Calculations on WOs2Zn (Fm-3m) with hybrid DFT (HSE06) yield a heat of formation of -0.02 eV per atom.

With r²SCAN+rVV10, we obtain for BaSbI (P21/m) a theoretical density of 5.67 g/cm3, an energy above the lowest-energy combination of other phases of -38 meV/atom, a crystal binding energy relative to isolated atoms of 3.70 eV per atom and a density of states at the Fermi level of 0.00 per eV per atom.

Calculations on the (001) surface of Cu2ZnGaAlSe5 (P1) with DFT (r2SCAN) yield a γ_surf of 0.48 J/m^2.

Calculations on InSI (Pnma) with r²SCAN+rVV10 yield a net spin moment of 0.00 Bohr magnetons per atom.

With hybrid DFT (HSE06), we obtain for Pt₄Ge₃As₂Te₃ (R3) a calculated direct band gap of 0.97 eV.

With DFT (r2SCAN), we obtain for half-Heusler LiAlGe a B0 of 62 GPa.

With DFT (r2SCAN), we obtain for RhIrO4 (Cmmm) a net spin moment of 0.00 Bohr magnetons per atom.

Calculations on FeScF₅ (C2/c) with r²SCAN+U yield a frequency of the lowest Γ-point optical mode of 46 cm⁻¹.

With HSE06, on the structure from r²SCAN+U, of the electrons alone, at long wavelengths, we obtain for Na₂MgMnF₆ (Pna2₁) a refraction index of 1.409 and a birefringence of 0.004.

Calculations on Ge3SiO8 (Cmmm) with r²SCAN0 yield a calculated direct band gap of 6.15 eV, a theoretical density of 5.96 g/cm3 and an energy above the lowest-energy combination of other phases of 49 meV/atom.

Calculations on ordered AgIn₀.₅Al₀.₅Te₂ (Pc) with DFT (r2SCAN) yield a theoretical density of 5.56 g/cm3, an energy above the lowest-energy combination of other phases of 4 meV/atom and a crystal binding energy relative to isolated atoms of 3.00 eV per atom.

Calculations on AgCuRh2O4 (R-3m) with hybrid DFT (HSE06) yield a wavenumber of the most intense infrared band (HSE06) of 570 cm⁻¹, a HSE06 integrated intensity of the strongest infrared band of 2530 km/mol per formula unit, a total IR intensity per unit volume (HSE06) of 33.75 km/mol per Å³, a HSE06 intensity of the strongest IR band as a share of the total IR intensity of 77 % and a highest zone-centre vibrational wavenumber from HSE06, excluding the LO shift of 719 cm⁻¹.